Computed values

Formula, Symmetry, Case, Functional, "Defect's donor level, below the conduction-band bottom [eV]", "Defect's deepest level, from the nearer band edge [eV]", "Defect's acceptor level, above the valence-band top [eV]", Formation energy of interstitial H⁺ at the valence-band top [eV]
Cu2CdGeTe2S2, C2, interstitial H, "r2SCAN, against HSE06's band edges", 0.29, 0.29, 0.76, 1.04